DFT results

According to r²SCAN, Na<sub>3</sub>Ce<sub>3</sub>TiS<sub>8</sub> (R-3m, rhombohedral) has a theoretical band gap in the semiconducting spin channel of 1.99 eV.